Calculated properties

| Crystal | Space group | Case | Functional | Remark | Result |
|---|---|---|---|---|---|
| monoclinic ZrHfO$_{4}$ | Pc | (V$_{\mathrm{O}}$–Si$_{\mathrm{Hf}}$) defect complex, chemically ordered alloy | hybrid DFT (HSE06) | some electrons of Si_Hf(-2) may be the host's own | binding energy (positive if they attract) (Fermi level at the conduction band's bottom) 0.22 eV |
| monoclinic ZrO$_{2}$ | - | (N$_{\mathrm{O}}$–Ge$_{\mathrm{Zr}}$) defect complex | DFT (r2SCAN) | the host may rearrange around N_O(+3) | binding energy (positive if they attract) (Ge_Zr(0) + N_O(+3) → Ge_Zr–N_O(+3)) 2.05 eV |
| monoclinic HfO$_{2}$ | P2$_{1}$/c | (V$_{\mathrm{O}}$–W$_{\mathrm{Hf}}$) defect complex | hybrid DFT (HSE06) | - | binding energy (positive if they attract) (W_Hf(+2) + v_O(+2) → W_Hf–v_O(+4)) -0.73 eV; binding energy (positive if they attract) (W_Hf(+1) + v_O(+2) → W_Hf–v_O(+3)) -0.17 eV; binding energy (positive if they attract) (W_Hf(0) + v_O(+2) → W_Hf–v_O(+2)) 0.16 eV; binding energy (positive if they attract) (W_Hf(0) + v_O(+1) → W_Hf–v_O(+1)) 0.55 eV; binding energy (positive if they attract) (W_Hf(0) + v_O(0) → W_Hf–v_O(0)) 0.83 eV; binding energy (positive if they attract) (W_Hf(-1) + v_O(0) → W_Hf–v_O(-1)) 1.09 eV |
| 4H-SiC | - | (N$_{\mathrm{C}}$–Be$_{\mathrm{Si}}$) defect complex | hybrid DFT (HSE06) | - | binding energy (positive if they attract) (Be_Si(-1) + N_C(+1) → Be_Si–N_C(0)) 1.17 eV; binding energy (positive if they attract) (Be_Si(-2) + N_C(+1) → Be_Si–N_C(-1)) 1.81 eV |